PBEsol on HSE06 geometries gives the Pt(Ga) defect in cubic AsGa (charge +1, spin 1, about Cs symmetry, nucleus: As with 1 Pt at 2.44 Å and 3 Ga at 2.47 to 2.48 Å, 2.44 Å from the atom with the most spin) (remark: the ground state is unsure; sensitive to the k-mesh) an arsenic-75 quadrupolar coupling constant CQ of 23.0 MHz and a net unpaired spin inside the atomic Voronoi polyhedron of 0.212 electrons.